{"compound": "Ni2CuAl5", "space_group": "Pm", "method": "DFT-HSE06", "remark": "doubtful: it includes the strain energy of another functional's geometry", "formation energy [eV/atom]": -0.3}
{"compound": "RbTlS₅", "space_group": "Cm, no. 8", "method": "DFT-r2SCAN", "formation energy [eV/atom]": -0.5}
{"compound": "Cu2ZrSeS2", "space_group": "Cm", "method": "DFT-HSE06", "formation energy [eV/atom]": -1.0}
{"compound": "Na₂LiNb₃O₆", "space_group": "Cm, no. 8", "method": "DFT-PBEsol", "formation energy [eV/atom]": -2.3}
{"compound": "YScSeS", "space_group": "Pm", "method": "DFT-PBEsol", "formation energy [eV/atom]": -1.9}
{"compound": "V₂CuC", "space_group": "R-3m, no. 166", "method": "r²SCAN+SOC", "formation energy [eV/atom]": -0.3}
{"compound": "Zr₂RuVN₄", "space_group": "P3m1, no. 156", "method": "DFT-r2SCAN", "formation energy [eV/atom]": -0.9}
{"compound": "HfNbN2", "space_group": "Pmm2", "method": "DFT-HSE06", "remark": "doubtful: it includes the strain energy of another functional's geometry", "formation energy [eV/atom]": -1.3}